Simulation summary

interstitially incorporated Cu in amorphous Mo2C, inserted into the largest voids, then relaxed, average over sites / RPBE on r2SCAN geometries (remark: the same calculation in r2SCAN missed its lab check; a learned potential made the glass; single hops understate the barrier to diffusion) / lowest barrier for a single hop: 1.34 eV / insertion energy at the transition state of the easiest hop, with respect to bulk Cu: 2.61 eV
reaction H2* → 2 H* on Al-terminated θ-CuAl2(001) precovered with 9.6 Cl per nm², periodic surface cell of 1.46 square nanometres / rev-vdW-DF2 (remark: this method missed its lab check on clean surfaces' barriers; the layer has a lower arrangement that the search missed; the saddle has no imaginary mode on a rigid slab; the surface itself rearranges; may include a further rebuilding of the surface; DFT didn't follow the whole path; it binds differently on the clean surface) / change in apparent activation energy relative to the clean surface, both measured from the gas phase: 0.37 eV
Mg4 cluster adsorbed on graphene, lowest-energy isomer identified, without surface reaction / r2SCAN+rVV10 (remark: this method missed its lab check; a larger cell may hold a lower, longer shape) / island binding energy per atom with respect to well-separated adatoms (> 0 if bound): 0.40 eV / reaction energy for cluster(N) → cluster(N−1) + isolated adatom, all adsorbed: 1.00 eV / energy per atom above the bulk-metal reference: 1.28 eV / cluster binding energy per atom with respect to atoms in vacuum (> 0 if bound): 0.54 eV / dissociation energy into adsorbed 2-atom and 2-atom clusters: 1.41 eV
Si32P4O74 supercell representing PSG with Si/P = 8, one Kr atom / PBE0-D3(BJ) on r2SCAN+rVV10 geometries (remark: not checked against measurements; the glass is a bond-switching model) / dissolution energy at the most favourable site (referenced to the free gas, negative for binding, 5-cell median): -0.22 eV
single Ta atom on free-standing monolayer 1H-WSe2 with a V_WSe3 vacancy complex (one W and three neighbouring Se, cut from the upper face) / rev-vdW-DF2 on r2SCAN+rVV10 geometries (remark: the same calculation in r2SCAN+rVV10 missed its lab check) / E_b at the lowest-energy site, relative to the free atom (positive = bound): 9.48 eV / saddle-point energy for passing through, measured from the free-atom limit: -8.83 eV / most favorable site energy, adatom on the perfect sheet as reference: -7.66 eV / energy relative to an adatom on the pristine sheet at the transition state for passing through: -7.01 eV
CCHCHC* → CHCHC* + C* on Ru(10-11) / optB88-vdW//rev-vdW-DF2 (remark: the same calculation in rev-vdW-DF2 missed its lab check) / activation barrier relative to the adsorbed reactant: 1.41 eV
Al(CH2CHCH2)(C2H5)2(a) → Al(C2H5)2(a) + CH2CHCH2(a), CoAl(110), Al/Co termination / rev-vdW-DF2 (remark: this method puts whole depositions too far uphill; a bond is so stretched that an adsorbate may be little more than its pieces) / ΔE_r (each adsorbed species calculated separately): -0.16 eV
the intermediate in the aqueous cleavage of the Si-O bond of Si(OH)F2-OSi(OH)3 (a cluster model of SiO2) by OH⁻, 3 further explicit waters, etchant at 1 mol/L, associative path; at this point: adduct / B3LYP-D4/C-PCM / interatomic distance r(Si-O) for the bond to the departing group: 1.653 Å
diamond cubic silicon (Fd-3m), Ru at an interstitial site, charge -1, spin 1/2, about D2d symmetry, nucleus: Si with 4 Si at 2.35 to 2.36 Å, 4.51 Å from the atom with the most spin, mean of 8 alike / r2SCAN on HSE06 geometries / net unpaired spin inside the atomic Voronoi polyhedron: 0.011 electrons
SiH3SiH2* ⟶ SiH3* + SiH2* dissociation on the mixed Ru/Si-terminated (110) facet of RuSi (CsCl type) / harmonic transition-state theory on RPBE//rev-vdW-DF2 / log10 of the reverse rate constant in s⁻¹ at 300 °C, per site at unit coverages: 7.3
amorphous Si2N2O surface with 1.7 NH2/nm², 3.4 OH/nm² and 3.4 NH/nm², etch step (*NH)2(*O)SiF + H2O(g) → (*NH)(*O)SiF(OH) + *NH2 (H2O breaking the Si-N back bond), before its 1.71 Å bond breaks, the reacting Si has bonded neighbors F at 1.59 Å, O at 1.64 Å and N at 1.69 and 1.71 Å, simulation cell area 1.18 nm² / rev-vdW-DF2//r2SCAN+rVV10 (remark: not checked against measurements; one patch of a glass that a learned potential made; one site of one small amorphous model; the surface is metastable, as it has a lower form) / pre-reaction adsorption energy (negative = favorable): -0.50 eV
a-SiO2 functionalized with OH at 4.1 groups/nm², surface O atom (bonded to Si, and to Si of the adsorbate; 0.4 Å below the adsorbate-free surface's top heavy atom) beside the adsorbed product of the step O-Si(nPr)(OMe)2* + H2O → O-Si(nPr)(OH)(OMe)* + MeOH (earlier: Si(nPr)(OMe)3 binds at O-H and loses OMe as MeOH), adsorption density 0.69 nm⁻² / r2SCAN on r2SCAN+rVV10 geometries (remark: one small patch, and a learned potential made the glass; the surface is metastable, as it has a lower form; the product may have lower forms) / Bader effective charge of oxygen in the ground state: -1.62 e / Bader charge on O in the core-hole state, including the charge of the hole: -0.90 e